Relaxed structures from a DFT study of a free-standing (-111) film of 6 cation layers cut from monoclinic (P21/c) Hf0.5Zr0.5O2; Hf and Zr in alternate planes, bare, doped with 1 Ta for Hf and 1 N for O per 44 Å² cell

They can include metastable forms, forms that only their symmetry keeps from distorting, and reference structures, such as a clean host or a free molecule. Many lattices were held, and may come from another functional. Learned potentials proposed many of the starting structures, and made any amorphous part.

A film (11 Hf, 1 N, 47 O, 1 Ta and 12 Zr atoms), relaxed in r2SCAN+rVV10:
72
Lattice="6.7262 0 0 3.2387 6.5365 0 0 0 32.3" pbc="T T F"
O 8.485 4.379 7.023
O 5.542 3.53 7.466
O 0.256 0.2 7.572
O 3.388 2.34 7.884
Zr 3.519 4.475 7.884
Hf 5.376 1.584 8.187
O 7.263 6.519 8.222
Zr 2.064 0.878 8.45
Hf 7.123 4.469 8.472
O 7.324 2.329 8.965
O 5.148 5.427 9.165
O 2.343 4.544 9.51
O 5.111 1.891 10.141
O 2.357 1.162 10.53
O 6.872 4.273 10.747
Zr 7.092 2.087 11.075
O 0.18 0.029 11.172
Hf 5.365 5.647 11.296
Zr 8.835 5.015 11.491
O 4.075 4.097 11.633
Hf 3.843 2.08 11.769
O 7.317 6.437 12.061
O 1.888 2.982 12.286
O 5.773 2.175 12.641
O 5.135 6.09 13.308
O 9.077 5.282 13.7
O 3.605 1.869 13.903
Zr 7.088 6.195 14.21
O 6.899 4.153 14.32
Hf 2.112 3.276 14.478
Zr 5.588 2.604 14.651
O 7.549 1.707 14.77
Hf 3.848 6.216 14.896
O 4.079 4.027 15.221
O 5.364 0.593 15.432
O 5.784 6.3 15.791
O 1.894 3.675 16.466
O 5.842 2.882 16.86
O 3.605 6.01 17.047
Zr 3.85 3.804 17.374
O 3.664 1.76 17.489
Hf 5.601 0.874 17.632
Zr 2.353 0.206 17.784
O 7.547 5.842 17.904
Hf 7.336 3.82 18.058
O 0.842 1.624 18.377
O 5.364 4.734 18.586
O 2.541 3.934 18.946
O 5.391 1.229 19.642
O 2.605 0.467 19.99
O 7.092 3.588 20.191
Zr 7.356 1.382 20.513
O 3.672 5.898 20.71
Hf 5.604 4.986 20.768
O 4.323 3.413 21.023
Zr 2.337 4.334 20.967
Hf 4.086 1.368 21.223
O 7.536 5.731 21.568
N 2.131 2.298 21.813
O 6.027 1.569 22.17
O 5.368 5.313 22.787
O 2.538 4.541 23.166
O 3.828 1.101 23.391
Ta 2.367 2.541 23.691
Zr 7.29 5.497 23.856
Zr 5.817 1.849 24.112
O 7.277 3.395 24.166
O 1.183 1.066 24.284
Hf 4.165 5.461 24.348
O 4.106 3.242 24.62
O 8.959 6.458 24.83
O 5.908 5.497 25.277

A film (11 Hf, 1 N, 47 O, 1 Ta and 12 Zr atoms), relaxed in r2SCAN+rVV10:
72
Lattice="6.7262 0 0 3.2387 6.5365 0 0 0 32.2" pbc="T T F"
O 8.497 4.358 7.021
O 5.555 3.509 7.464
O 0.268 0.179 7.568
O 3.4 2.318 7.878
Zr 3.532 4.453 7.881
Hf 5.388 1.563 8.184
O 7.275 6.497 8.219
Zr 2.076 0.856 8.446
Hf 7.136 4.447 8.47
O 7.337 2.308 8.963
O 5.16 5.406 9.162
O 2.357 4.521 9.508
O 5.124 1.871 10.138
O 2.37 1.141 10.527
O 6.886 4.252 10.744
Zr 7.106 2.066 11.072
O 0.193 0.008 11.168
Hf 5.378 5.627 11.294
Zr 8.848 4.994 11.488
O 4.09 4.076 11.633
Hf 3.857 2.059 11.766
O 7.331 6.416 12.058
O 1.902 2.961 12.284
O 5.788 2.152 12.639
O 5.149 6.073 13.306
O 9.093 5.263 13.697
O 3.62 1.849 13.901
Zr 7.103 6.177 14.209
O 6.915 4.132 14.315
Hf 2.129 3.257 14.474
Zr 5.605 2.584 14.647
O 0.841 1.688 14.771
Hf 3.863 6.197 14.894
O 4.097 4.008 15.216
O 5.38 0.574 15.43
O 5.8 6.273 15.79
O 1.913 3.661 16.462
O 5.862 2.865 16.858
O 3.622 5.995 17.047
Zr 3.87 3.785 17.366
O 3.68 1.742 17.472
Hf 5.617 0.859 17.638
Zr 2.37 0.19 17.781
O 7.567 5.824 17.903
Hf 7.357 3.803 18.052
O 0.865 1.609 18.384
O 5.377 4.714 18.584
O 2.569 3.907 18.944
O 5.393 1.238 19.638
O 2.649 0.425 19.975
O 7.109 3.604 20.18
Zr 7.387 1.377 20.524
O 3.69 5.887 20.705
Hf 5.615 4.978 20.75
Zr 2.356 4.296 20.963
O 4.355 3.42 21.069
Hf 4.081 1.377 21.215
O 7.545 5.699 21.647
N 2.152 2.288 21.757
O 6.032 1.556 22.165
O 5.406 5.421 22.787
O 2.557 4.608 23.176
O 3.85 1.051 23.386
Hf 2.378 2.55 23.747
Ta 7.338 5.509 23.774
O 7.185 3.53 23.999
Zr 5.79 1.875 24.09
Zr 4.188 5.495 24.342
O 1.057 1.103 24.445
O 4.233 3.291 24.645
O 8.828 6.396 24.794
O 6.078 5.604 25.179

A film (11 Hf, 1 N, 47 O, 1 Ta and 12 Zr atoms), relaxed in r2SCAN+rVV10:
72
Lattice="6.7262 0 0 3.2387 6.5365 0 0 0 32.2" pbc="T T F"
O 8.495 4.362 6.98
O 5.552 3.514 7.422
O 0.265 0.185 7.527
O 3.398 2.325 7.844
Zr 3.529 4.458 7.841
Hf 5.386 1.568 8.142
O 7.271 6.503 8.172
Zr 2.073 0.861 8.406
Hf 7.133 4.453 8.427
O 7.334 2.313 8.921
O 5.158 5.412 9.121
O 2.352 4.53 9.466
O 5.121 1.874 10.097
O 2.367 1.146 10.486
O 6.882 4.257 10.703
Zr 7.102 2.07 11.03
O 0.19 0.013 11.127
Hf 5.374 5.631 11.254
Zr 8.844 4.999 11.447
O 4.086 4.081 11.59
Hf 3.854 2.064 11.725
O 7.328 6.421 12.017
O 1.899 2.966 12.242
O 5.785 2.158 12.598
O 5.145 6.079 13.265
O 9.089 5.269 13.655
O 3.617 1.854 13.859
Zr 7.1 6.182 14.166
O 6.911 4.138 14.272
Hf 2.125 3.263 14.43
Zr 5.601 2.589 14.606
O 7.564 1.694 14.73
Hf 3.858 6.204 14.852
O 4.093 4.014 15.172
O 5.377 0.58 15.389
O 5.796 6.278 15.749
O 1.909 3.67 16.418
O 5.856 2.874 16.818
O 3.618 6.002 17.006
Zr 3.865 3.794 17.322
O 3.676 1.749 17.426
Hf 5.612 0.867 17.601
Zr 2.366 0.202 17.737
O 7.562 5.832 17.865
Hf 7.355 3.81 18.007
O 0.858 1.618 18.338
O 5.375 4.724 18.543
O 2.564 3.912 18.898
O 5.386 1.249 19.603
O 2.64 0.446 19.931
O 7.105 3.604 20.136
Zr 7.389 1.388 20.479
O 3.679 5.897 20.632
Hf 5.604 4.986 20.687
Zr 2.35 4.308 20.919
O 4.353 3.425 21.01
Hf 4.086 1.379 21.191
O 7.498 5.705 21.589
N 2.16 2.295 21.721
O 6.037 1.566 22.134
O 5.297 5.389 22.75
O 2.586 4.62 23.099
O 3.892 1.098 23.424
Hf 2.397 2.569 23.707
Zr 7.348 5.497 23.776
Zr 5.853 1.841 24.072
O 7.22 3.443 24.128
O 1.105 0.999 24.243
Ta 4.195 5.48 24.269
O 4.206 3.403 24.598
O 9.004 6.359 24.826
O 5.802 5.545 25.22

A film (11 Hf, 1 N, 47 O, 1 Ta and 12 Zr atoms), relaxed in r2SCAN+rVV10:
72
Lattice="6.7262 0 0 3.2387 6.5365 0 0 0 32.2" pbc="T T F"
O 8.496 4.413 6.981
O 5.553 3.564 7.424
O 0.266 0.234 7.531
O 3.398 2.374 7.845
Zr 3.531 4.509 7.843
Hf 5.386 1.618 8.145
O 4.033 0.016 8.177
Zr 2.074 0.911 8.409
Hf 7.135 4.503 8.428
O 7.336 2.363 8.923
O 5.159 5.461 9.123
O 2.353 4.58 9.467
O 5.123 1.921 10.099
O 2.368 1.195 10.489
O 6.884 4.307 10.704
Zr 7.103 2.122 11.032
O 0.192 0.064 11.135
Hf 5.376 5.68 11.254
Zr 8.848 5.047 11.449
O 4.086 4.13 11.584
Hf 3.855 2.114 11.727
O 7.331 6.47 12.021
O 1.9 3.015 12.247
O 5.785 2.215 12.597
O 5.149 6.112 13.267
O 9.093 5.309 13.659
O 3.618 1.904 13.861
Zr 7.102 6.228 14.168
O 6.917 4.187 14.295
Hf 2.127 3.308 14.442
Zr 5.603 2.636 14.607
O 7.563 1.738 14.721
Hf 3.862 6.248 14.855
O 4.094 4.058 15.189
O 5.378 0.626 15.383
O 5.795 6.345 15.745
O 1.919 3.693 16.442
O 5.856 2.903 16.81
O 3.619 6.034 17.004
Zr 3.869 3.825 17.335
O 3.672 1.795 17.465
Hf 5.617 0.9 17.59
Zr 2.365 0.229 17.742
O 7.559 5.867 17.84
Hf 7.344 3.846 18.012
O 0.868 1.653 18.332
O 5.386 4.745 18.511
O 2.557 4.015 18.958
O 5.401 1.287 19.572
O 2.6 0.445 19.953
O 7.146 3.615 20.13
Zr 7.363 1.384 20.481
Zr 5.618 4.992 20.731
O 3.618 5.869 20.67
O 4.28 3.454 20.924
Ta 2.332 4.301 20.93
Hf 4.089 1.397 21.158
O 7.644 5.696 21.424
N 2.151 2.398 21.635
O 6.033 1.67 22.068
O 5.425 5.353 22.716
O 2.63 4.605 22.977
O 3.886 1.102 23.26
Hf 2.419 2.578 23.684
Zr 7.308 5.518 23.836
Zr 5.853 1.871 24.047
O 7.269 3.456 24.126
O 1.12 1.047 24.15
Hf 4.177 5.494 24.281
O 4.209 3.298 24.595
O 8.956 6.44 24.789
O 5.927 5.612 25.219

A film (11 Hf, 1 N, 47 O, 1 Ta and 12 Zr atoms), relaxed in r2SCAN+rVV10:
72
Lattice="6.7262 0 0 3.2387 6.5365 0 0 0 32.2" pbc="T T F"
O 8.484 4.371 6.985
O 5.542 3.521 7.428
O 0.255 0.191 7.532
O 3.388 2.33 7.841
Zr 3.519 4.465 7.845
Hf 5.376 1.575 8.148
O 7.263 6.51 8.187
Zr 2.063 0.869 8.411
Hf 7.123 4.459 8.433
O 7.324 2.32 8.927
O 5.147 5.419 9.125
O 2.344 4.531 9.472
O 5.11 1.886 10.102
O 2.356 1.154 10.491
O 6.872 4.266 10.708
Zr 7.091 2.079 11.037
O 0.179 0.021 11.13
Hf 5.364 5.64 11.256
Zr 8.835 5.007 11.451
O 4.075 4.091 11.596
Hf 3.843 2.074 11.73
O 7.318 6.431 12.021
O 1.887 2.975 12.247
O 5.773 2.166 12.603
O 5.134 6.087 13.265
O 9.079 5.274 13.659
O 3.605 1.868 13.865
Zr 7.089 6.192 14.167
O 6.898 4.148 14.279
Hf 2.111 3.272 14.439
Zr 5.587 2.6 14.613
O 7.549 1.703 14.728
Hf 3.849 6.215 14.851
O 4.078 4.025 15.192
O 5.361 0.588 15.388
O 5.785 6.298 15.745
O 1.887 3.664 16.428
O 5.856 2.862 16.822
O 3.609 6.031 17.006
Zr 3.841 3.801 17.341
O 3.664 1.764 17.467
Hf 5.603 0.873 17.597
Zr 2.349 0.202 17.74
O 7.538 5.851 17.869
Hf 7.33 3.826 18.022
O 0.863 1.627 18.412
O 5.36 4.731 18.529
O 2.528 3.979 18.895
O 5.449 1.268 19.589
O 2.554 0.45 19.914
O 7.049 3.525 20.136
Ta 7.379 1.382 20.486
Hf 5.59 4.985 20.734
O 3.66 5.989 20.653
Zr 2.293 4.31 20.942
O 4.287 3.439 20.975
Zr 4.063 1.379 21.145
O 7.511 5.709 21.437
N 2.047 2.246 21.641
O 6.098 1.58 22.022
O 5.352 5.337 22.719
O 2.559 4.56 23.054
O 3.894 1.113 23.249
Hf 2.381 2.539 23.705
Zr 7.272 5.495 23.813
Zr 5.831 1.842 24.04
O 7.208 3.423 24.079
O 1.098 1.03 24.232
Hf 4.143 5.456 24.303
O 4.179 3.262 24.62
O 8.914 6.432 24.784
O 5.91 5.57 25.215

A film (11 Hf, 1 N, 47 O, 1 Ta and 12 Zr atoms), relaxed in r2SCAN+rVV10:
72
Lattice="6.7262 0 0 3.2387 6.5365 0 0 0 32.2" pbc="T T F"
O 8.508 4.367 6.983
O 5.564 3.519 7.426
O 0.277 0.189 7.533
O 3.41 2.329 7.847
Zr 3.542 4.463 7.845
Hf 5.398 1.573 8.147
O 7.284 6.508 8.179
Zr 2.085 0.866 8.411
Hf 7.146 4.458 8.431
O 7.347 2.319 8.926
O 5.17 5.416 9.125
O 2.365 4.535 9.469
O 5.134 1.878 10.102
O 2.38 1.15 10.491
O 6.896 4.262 10.707
Zr 7.115 2.075 11.035
O 0.204 0.018 11.134
Hf 5.388 5.636 11.257
Zr 8.859 5.002 11.45
O 4.099 4.085 11.59
Hf 3.868 2.069 11.73
O 7.343 6.426 12.021
O 1.913 2.971 12.246
O 5.798 2.166 12.602
O 5.162 6.075 13.269
O 9.104 5.271 13.66
O 3.632 1.857 13.864
Zr 7.115 6.185 14.169
O 6.927 4.142 14.285
Hf 2.141 3.265 14.438
Zr 5.617 2.593 14.613
O 0.85 1.695 14.725
Hf 3.873 6.205 14.856
O 4.109 4.017 15.18
O 5.391 0.582 15.398
O 5.81 6.291 15.75
O 1.924 3.655 16.426
O 5.876 2.866 16.825
O 3.634 6.002 17.006
Zr 3.884 3.794 17.333
O 3.69 1.748 17.435
Hf 5.622 0.862 17.599
Zr 2.384 0.193 17.737
O 7.579 5.828 17.847
Hf 7.375 3.808 18.019
O 0.858 1.6 18.362
O 5.406 4.728 18.54
O 2.58 3.928 18.895
O 5.355 1.234 19.62
O 2.717 0.469 19.937
O 7.135 3.587 20.157
Zr 7.408 1.382 20.491
O 3.75 5.883 20.622
Hf 5.675 4.996 20.726
O 4.397 3.35 20.948
Zr 2.38 4.328 20.929
Ta 4.097 1.404 21.177
O 7.592 5.789 21.455
N 2.249 2.261 21.655
O 6.017 1.578 22.057
O 5.421 5.268 22.723
O 2.604 4.564 23.067
O 3.915 1.086 23.221
Hf 2.43 2.539 23.706
Zr 7.324 5.476 23.82
Zr 5.858 1.836 24.06
O 7.264 3.407 24.108
O 1.132 1.001 24.159
Hf 4.192 5.456 24.293
O 4.225 3.232 24.622
O 8.945 6.434 24.804
O 5.948 5.574 25.217

A film (11 Hf, 1 N, 47 O, 1 Ta and 12 Zr atoms), relaxed in r2SCAN+rVV10:
72
Lattice="6.7262 0 0 3.2387 6.5365 0 0 0 32.2" pbc="T T F"
O 8.517 4.392 6.988
O 5.572 3.546 7.432
O 0.285 0.217 7.536
O 3.418 2.359 7.857
Zr 3.551 4.491 7.851
Hf 5.405 1.6 8.15
O 7.288 6.535 8.175
Zr 2.093 0.893 8.415
Hf 7.155 4.486 8.435
O 7.356 2.346 8.932
O 5.177 5.443 9.13
O 2.371 4.571 9.475
O 5.141 1.895 10.104
O 2.39 1.171 10.497
O 6.904 4.292 10.712
Zr 7.123 2.101 11.04
O 0.213 0.045 11.154
Hf 5.396 5.661 11.263
Zr 8.867 5.026 11.46
O 4.104 4.109 11.582
Hf 3.874 2.097 11.733
O 7.35 6.451 12.043
O 1.917 2.994 12.25
O 5.803 2.203 12.598
O 5.167 6.068 13.283
O 9.127 5.269 13.674
O 3.641 1.904 13.87
Zr 7.114 6.202 14.183
O 6.935 4.169 14.322
Hf 2.146 3.284 14.464
Zr 5.618 2.611 14.615
O 7.572 1.717 14.721
Hf 3.877 6.228 14.868
O 4.134 4.035 15.282
O 5.392 0.597 15.385
O 5.808 6.381 15.752
O 1.974 3.701 16.439
O 5.855 2.845 16.779
O 3.601 5.958 16.995
Ta 3.919 3.802 17.375
O 3.711 1.851 17.511
Hf 5.631 0.871 17.594
Zr 2.351 0.152 17.77
O 7.569 5.864 17.853
Zr 7.336 3.821 18.008
O 0.858 1.594 18.313
N 5.324 4.668 18.49
O 2.634 3.942 18.853
O 5.439 1.216 19.598
O 2.627 0.485 19.958
O 7.175 3.57 20.152
Zr 7.381 1.369 20.469
O 3.69 5.884 20.616
Hf 5.634 4.965 20.693
Zr 2.386 4.352 20.938
O 4.338 3.396 21.015
Hf 4.138 1.355 21.175
O 7.573 5.727 21.471
O 2.164 2.284 21.72
O 6.094 1.566 22.096
O 5.379 5.362 22.708
O 2.599 4.543 23.054
O 3.892 1.121 23.277
Hf 2.434 2.557 23.768
Zr 7.303 5.496 23.799
Zr 5.856 1.846 24.074
O 7.247 3.426 24.086
O 1.139 1.046 24.274
Hf 4.186 5.474 24.297
O 4.189 3.269 24.675
O 8.948 6.426 24.777
O 5.945 5.565 25.212

A film (11 Hf, 1 N, 47 O, 1 Ta and 12 Zr atoms), relaxed in r2SCAN+rVV10:
72
Lattice="6.7262 0 0 3.2387 6.5365 0 0 0 32.2" pbc="T T F"
O 8.475 4.397 6.99
O 5.535 3.549 7.44
O 0.242 0.234 7.543
O 3.381 2.375 7.886
Zr 3.508 4.503 7.854
O 4.01 0.011 8.177
Hf 5.369 1.61 8.17
Zr 2.052 0.905 8.421
Hf 7.114 4.497 8.441
O 7.317 2.356 8.951
O 5.138 5.455 9.128
O 2.325 4.599 9.472
O 5.116 1.899 10.133
O 2.344 1.179 10.498
O 6.86 4.286 10.717
Zr 7.086 2.107 11.06
O 0.168 0.06 11.172
Hf 5.357 5.665 11.263
Zr 8.825 5.032 11.461
O 4.061 4.116 11.572
Hf 3.83 2.098 11.738
O 7.315 6.451 12.008
O 1.89 2.995 12.239
O 5.762 2.259 12.674
O 5.137 6.114 13.262
O 9.025 5.297 13.679
O 3.632 1.821 13.837
Zr 7.072 6.194 14.172
O 6.832 4.114 14.31
Zr 2.138 3.256 14.461
Ta 5.547 2.641 14.629
O 7.503 1.717 14.742
Hf 3.844 6.192 14.854
N 4.165 3.966 15.122
O 5.341 0.679 15.364
O 5.789 6.353 15.741
O 1.899 3.691 16.425
O 5.889 2.859 16.758
O 3.603 6.019 16.987
Zr 3.886 3.802 17.283
O 3.684 1.767 17.475
Hf 5.617 0.878 17.581
Zr 2.369 0.213 17.743
O 7.56 5.849 17.833
Hf 7.364 3.824 18.018
O 0.858 1.629 18.325
O 5.396 4.725 18.517
O 2.547 3.946 18.889
O 5.421 1.226 19.584
O 2.614 0.48 19.953
O 7.107 3.577 20.156
Zr 7.365 1.384 20.46
O 3.683 5.894 20.596
Hf 5.619 4.986 20.723
Zr 2.358 4.361 20.911
O 4.319 3.41 20.986
Hf 4.123 1.371 21.163
O 7.556 5.739 21.473
O 2.147 2.3 21.707
O 6.072 1.578 22.086
O 5.367 5.354 22.712
O 2.585 4.555 23.06
O 3.875 1.131 23.268
Hf 2.42 2.571 23.758
Zr 7.294 5.506 23.802
Zr 5.841 1.855 24.065
O 7.233 3.435 24.092
O 1.122 1.05 24.246
Hf 4.166 5.482 24.3
O 4.176 3.275 24.672
O 8.932 6.441 24.784
O 5.928 5.579 25.21

A film (11 Hf, 1 N, 47 O, 1 Ta and 12 Zr atoms), relaxed in r2SCAN+rVV10:
72
Lattice="6.7262 0 0 3.2387 6.5365 0 0 0 32.2" pbc="T T F"
O 8.489 4.369 6.991
O 5.545 3.522 7.435
O 0.258 0.193 7.541
O 3.391 2.335 7.86
Zr 3.522 4.467 7.854
Hf 5.379 1.576 8.155
O 7.263 6.511 8.183
Zr 2.067 0.87 8.419
Hf 7.126 4.462 8.439
O 7.328 2.322 8.934
O 5.151 5.42 9.133
O 2.344 4.542 9.479
O 5.115 1.878 10.109
O 2.359 1.152 10.499
O 6.876 4.264 10.715
Zr 7.095 2.077 11.042
O 0.184 0.02 11.149
Hf 5.368 5.636 11.263
Zr 8.838 5.003 11.462
O 4.077 4.087 11.593
Hf 3.843 2.073 11.737
O 7.323 6.429 12.03
O 1.89 2.973 12.26
O 5.773 2.169 12.604
O 5.142 6.063 13.276
O 9.088 5.264 13.675
O 3.608 1.865 13.869
Zr 7.096 6.188 14.174
O 6.899 4.144 14.274
Hf 2.105 3.265 14.462
Zr 5.592 2.595 14.607
O 7.553 1.691 14.709
Hf 3.862 6.204 14.863
O 4.068 4.002 15.225
O 5.378 0.587 15.392
O 5.8 6.316 15.747
O 8.541 3.676 16.457
O 5.939 2.863 16.796
O 3.624 6.007 17.012
Zr 3.888 3.795 17.369
O 3.724 1.744 17.465
Hf 5.645 0.876 17.579
Zr 2.371 0.161 17.755
O 7.62 5.778 17.824
Ta 7.309 3.842 18.03
O 0.86 1.662 18.318
N 5.47 4.678 18.501
O 2.479 3.913 18.88
O 5.425 1.183 19.589
O 2.611 0.491 19.956
O 7.129 3.548 20.119
Zr 7.366 1.36 20.458
O 3.676 5.868 20.574
Hf 5.617 4.962 20.677
Zr 2.355 4.348 20.932
O 4.312 3.388 20.976
Hf 4.121 1.355 21.162
O 7.546 5.709 21.459
O 2.135 2.291 21.715
O 6.074 1.563 22.083
O 5.35 5.367 22.702
O 2.58 4.543 23.057
O 3.869 1.118 23.259
Hf 2.412 2.555 23.761
Zr 7.276 5.494 23.795
Zr 5.831 1.845 24.063
O 7.223 3.424 24.073
O 1.116 1.045 24.269
Hf 4.162 5.475 24.292
O 4.171 3.26 24.666
O 8.92 6.43 24.77
O 5.922 5.562 25.209
